Simulation summary

According to HSE, Ti substituting for Ga in GaN (in its lowest form at each charge) (remark: not checked against measurements) has an Ω_rel for q = +1 with E_F at the valence-band maximum of 1.8 Å3, a charge-state +1 relaxation volume, Fermi level pinned to the conduction band edge of 7.9 Å3, a formation energy shift per percent of tensile biaxial (001) strain, q = +1, at E_F = E_V of -76 meV/% and a slope of defect formation energy vs. tensile strain, uniaxial stress along [100], charge +1, Fermi level at the valence band edge of -26 meV/%.
According to HSE, N at an interstitial site in monoclinic ZrO2 (in its lowest form at each charge) (remark: not checked against measurements) has an Ω_rel for q = +1 with E_F at the valence-band maximum of 2.4 Å3, a charge-state +1 relaxation volume, Fermi level pinned to the conduction band edge of 1.8 Å3, a formation energy shift per percent of tensile biaxial (001) strain, q = +1, at E_F = E_V of -74 meV/% and a slope of defect formation energy vs. tensile strain, uniaxial stress along [100], charge +1, Fermi level at the valence band edge of 13 meV/%.
According to RPBE, a Cr-vacancy complex in Rh (in the lowest form on its migration path) (remark: the same calculation in PBEsol missed its lab check) has an Ω_rel of -6.1 Å3.
According to HSE, Mn substituting for Si in 3C-SiC (in its lowest form at each charge) (remark: not checked against measurements) has an Ω_rel for q = -1 with E_F at the valence-band maximum of 5.0 Å3, a charge-state -1 relaxation volume, Fermi level pinned to the conduction band edge of 5.4 Å3, a minimum dE_f/dε over defect orientations for biaxial tensile strain in the (001) plane, q = -1, E_F at the VBM of -178 meV/%, a biaxial strain coefficient of the defect formation energy ((001) plane, tensile positive), highest value over all orientations, charge state -1, Fermi energy at the valence-band edge of -56 meV/%, a rate of change of the formation energy with uniaxial-stress tensile strain along [110], q = -1, Fermi energy at the valence band edge, lowest value over orientations of -94 meV/% and a maximum strain derivative of the defect formation energy over orientations, uniaxial tension along [110], charge state -1, Fermi level at the VBM of -30 meV/%.
At the DD-r²SCAN level, Hg substituting for Mg in MgO (in its lowest form at each charge) (remark: not checked against measurements) shows an Ω_rel for q = +2 with E_F at the valence-band maximum of 10.7 Å3 and a charge-state +2 relaxation volume, Fermi level pinned to the conduction band edge of 31.4 Å3.
At the DD-r²SCAN level, a divacancy (V2) in cubic diamond (C) (in its lowest form at each charge) (remark: the spin is unsure) shows a relaxation volume of the defect with charge 0 of 0.4 Å3, a biaxial strain coefficient of the defect formation energy ((001) plane, tensile positive), lowest value over all orientations, charge state 0 of -123 meV/%, an upper bound over defect orientations of the formation energy change per unit tensile biaxial strain in the (001) plane, defect charge 0 of 33 meV/%, a rate of change of the formation energy with uniaxial-stress tensile strain along [110], q = 0, lowest value over orientations of -116 meV/% and a strain derivative of the defect formation energy for uniaxial stress along [110] (tensile strain positive), charge state 0, maximum over defect orientations of 55 meV/%.
At the HSE level, F on O's site next to a vacancy of O in HfSiO4 (space group I41/amd) (in its lowest form at each charge) (remark: not checked against measurements) shows an Ω_rel for q = +1 with E_F at the valence-band maximum of -2.7 Å3, a charge-state +1 relaxation volume, Fermi level pinned to the conduction band edge of 1.2 Å3, a formation energy shift per percent of tensile biaxial (001) strain, q = +1, at E_F = E_V of 42 meV/%, a rate of change of the formation energy with uniaxial-stress tensile strain along [100], q = +1, Fermi energy at the valence band edge, lowest value over orientations of -14 meV/% and a maximum strain derivative of the defect formation energy over orientations, uniaxial tension along [100], charge state +1, Fermi level at the VBM of 55 meV/%.
According to HSE, a pair made of H at an interstitial site and H at an interstitial site in monoclinic HfO2 (space group P21/c) (in its lowest form at each charge) (remark: the pair may not be bound; not checked against measurements) has an Ω_rel for q = +2 with E_F at the valence-band maximum of 1.9 Å3, a charge-state +2 relaxation volume, Fermi level pinned to the conduction band edge of 2.0 Å3, a formation energy shift per percent of tensile biaxial (001) strain, q = +2, at E_F = E_V of -64 meV/% and a slope of defect formation energy vs. tensile strain, uniaxial stress along [100], charge +2, Fermi level at the valence band edge of 41 meV/%.